First-principles data

the ionizing electron–Ge(NH2)2 collision producing Ge(NH2) + NH2⁺ + 2e in the gas phase was studied in r²SCAN-D4//ωB97X-D3(BJ) (remark: not checked against measurements), where its Eth (thermochemical, 0 K) equals 14.53 eV.